Computed values

Compound & System & Theory & Remark & Log10 of the net rate per site in s⁻¹, ignoring competing reactions (150 °C) & Log10 of the net rate per site in s⁻¹, ignoring competing reactions (250 °C) & Log10 of the net rate per site in s⁻¹, ignoring competing reactions (350 °C) \\
\hline
pristine Ru(0001) & reaction Hf(NMe2)4 → C8H23HfN4* + H* (by C-H scission; Hf(NMe2)4 = tetrakis(dimethylamido)hafnium) at a full inhibitor layer of aniline (bound by aniline → C6H6N* + ½ H2; 1.9 per nm²), less one molecule per cell,, 1.57 nm² cell, gas at 10 Pa & transition-state theory on optB88-vdW//r2SCAN+rVV10 & not checked against measurements; with estimated vibrations & 4.1 & 4.1 & 4.0 \\